Calculated properties

We ran r²SCAN on rhombohedral ordered Mg$_{0.5}$Zn$_{0.5}$O (R$\bar{3}$m) ([11$\bar{2}$0] axis strained uniaxially by +1.5%) and found that its atomic volume is 9.6 Å3/atom. When AsTe (F-43m) is calculated with GGA-PBE, the atomic volume is 36.5 Å3/atom. When Si3CSn2 (P3m1) (+3% biaxial strain in the (0001) plane) is calculated with r²SCAN, the atomic volume is 22.0 Å3/atom. We ran PBE+U on monoclinic Li$_{3}$Fe$_{3}$OF$_{7}$ (Cc) and found that its a-axis lattice constant is 10.65 Å, its lattice parameter b is 6.089 Å, its c is 10.65 Å and its cell angle beta (conventional cell) is 108.9 degrees. We ran GGA-PBE on orthorhombic ordered Hf$_{0.25}$Ti$_{0.75}$Si (Pmmm) and found that its N(E) within ~0.2 eV of E$_{F}$ is 0.577 states/eV per atom. We ran SevenNet-0+D3(BJ) (machine-learned potential) on trigonal ordered In$_{0.25}$Ga$_{0.75}$S (P3m1) and found that its B$_{0}$ is 31 GPa. When Zn2SeTe (P3m1) (-0.75% biaxial strain in the (11-20) plane) is calculated with revPBE (remark: doubtful: it includes the strain energy of another functional's geometry), the elastic strain energy is 3.074 meV per atom. We ran GGA-PBE on rhombohedral ordered Mg$_{0.4}$Cd$_{0.2}$Zn$_{0.4}$O (R3m) and found that its harmonic average of the effective mass of holes over crystal directions is 0.929 m_0. We ran HSE06 on monoclinic P$_{4}$S$_{5}$ (P2$_{1}$/m) and found that its computed smallest valence-to-conduction band gap at the same k-point is 3.271 eV. When rhombohedral ordered Mg$_{0.5}$Zn$_{0.5}$Se (R3m) is calculated with PBE0@PBE, the computed bandgap is 3.34 eV. When cubic ordered Ba$_{0.5}$Sr$_{0.5}$TiO$_{3}$ (Fm$\bar{3}$m) ((001) in-plane biaxial strain of -4.5%, no out-of-plane cell relaxation) is calculated with PET-OMAD-S (machine-learned potential), the elastic strain energy is 74.52 meV per atom and the average in-plane stress (tensile positive) is -24.77 GPa. When tetragonal ordered Ta$_{0.5}$Nb$_{0.5}$Ru (P4/mmm) (biaxially strained by -2.4% in the (001) plane) is calculated with GGA-PBE, the lattice strain perpendicular to the (001) planes is 2.952 %.